Calculated properties

Q: What does r2SCAN+SOC give for a selenium-on-nitrogen substitution in Zr6NO [R-3] (1 out of 4)?
A: The mean density of states in a window of roughly ±0.4 eV centred on E_F is 0.589 states/eV per atom.

Task: estimate the DFT-r2SCAN result for Hf substituting for Ta in TaMnRh6 [P4/mmm] (1 in 4).
Answer: mean density of states in a window of roughly ±0.4 eV centred on E_F 0.918 states/eV per atom, spin polarization near the Fermi level 13.63 %, total spin magnetic moment of the cell 14.45 μ_B and maximum spin magnetic moment on a single atom 3.927 μ_B

Q: What does DFT-PBEsol give for a nitrogen-on-selenium substitution (site 4 of 5) in a sheet of Pt4S3Se5 (doped with 6.67% nitrogen)?
A: The mean density of states in a window of roughly ±0.4 eV centred on E_F is 0.095 states/eV per atom.

Q: What does BEEF-vdW give for Ag15InSn4 [P4/mmm] (remark: doubtful)?
A: The mean density of states in a window of roughly ±0.4 eV centred on E_F is 0.331 states/eV per atom.

Q: What does DFT-PBEsol give for neutral interstitial yttrium in Y8SbAs3Te4 [R-3m] (32-site supercell)?
A: The mean density of states in a window of roughly ±0.4 eV centred on E_F is 0.467 states/eV per atom.

Q: What does DFT-HSE06 give for a niobium-on-titanium substitution in delta′-Ti2N (doped with 2.78% niobium)?
A: The mean density of states in a window of roughly ±0.4 eV centred on E_F is 0.310 states/eV per atom.

Q: What does DFT-PBEsol give for Hf6CoIn2 [P-62m]?
A: The mean density of states in a window of roughly ±0.4 eV centred on E_F is 1.014 states/eV per atom.

Q: What does DFT-HSE06 give for the neutral tantalum vacancy (site 2 of 3) in Ta10Ga6C [P-31m] (34-site supercell)?
A: The mean density of states in a window of roughly ±0.4 eV centred on E_F is 0.361 states/eV per atom.

Q: What does revTPSS give for Pt6PbAl [P4/mmm]?
A: The mean density of states in a window of roughly ±0.4 eV centred on E_F is 0.470 states/eV per atom.

Task: estimate the DFT-PBEsol result for SrPdP [I4_1md].
Answer: mean density of states in a window of roughly ±0.4 eV centred on E_F 0.434 states/eV per atom

Task: estimate the DFT-HSE06 result for Y substituting for La in LaPtBN [P4/nmm] (1 in 8).
Answer: mean density of states in a window of roughly ±0.4 eV centred on E_F 0.222 states/eV per atom

Task: estimate the SOGGA result for Pt2Au19Cu14 [P1] (close pair).
Answer: mean density of states in a window of roughly ±0.4 eV centred on E_F 0.323 states/eV per atom